Calculated properties

Calculations on α-sodium cobalt oxide with PBE yield a calculated direct band gap of 1.064 eV.
With GW (G0W0 from PBEsol), we obtain for orthorhombic GeSi (Pnma, No. 62) (remark: doubtful: the step to a band edge, which was taken from another method's bands, may not hold here) a calculated direct band gap of 0.734 eV.